DFT results

Formula  Symmetry  System  Functional  Remark  Result
ordered Sn0.25Si0.25Ge0.5  R3m, rhombohedral  (11-20)-oriented surface, hydrogen-terminated film, 6.3 Å thick  PBE  -  electron affinity χ 3.54 eV
Al4TeSeS2  P3m1, trigonal  Cl_S (site 1 of 2), 1-in-8 replacement  PBE+D3(BJ)  -  ΔE_sub 0.92 eV
ZrHf3Y4O14  R-3m, rhombohedral  -  PBE  -  ΔHf -3.56 eV atom⁻¹
AlGa2InAs4  R3m, rhombohedral  Hg_Ga (site 1 of 4), 1-in-12 replacement  PBEsol  doubtful: it relaxed to a cell whose proportions differ from the given one's by over 8%  ΔE_sub 1.30 eV
WGeSi  I4mm  (110) surface, 4.6 Å film  PBE  -  electronic density of states near the Fermi level (within about 0.2 eV) 0.908 states/eV per atom
α-TeO2  -  (001)-oriented surface, 9.3 Å thick film  PBE+D3  -  ionization potential 5.26 eV
GaIn5N6  P31m, trigonal  Sn_In (site 2 of 2), 1-in-15 replacement  PBEsol  -  ΔE_sub 0.28 eV
GaAlPAs  Pmm2, orthorhombic  V_As^{0}, calculated in a cell of 32 atoms  PBEsol  -  average outward breathing displacement of the defect's nearest neighbours -0.282 Å; maximum host-atom displacement 0.450 Å